DFT results

* orthorhombic Bi₂CdMgNaRb in Pmm2, no. 25: LDA (remark: doubtful: it includes the strain energy of another functional's geometry) RbNaMg₂Bi₂–RbNaCd₂Bi₂ mixing energy (P4mm endmembers as reference) -9.991 meV per atom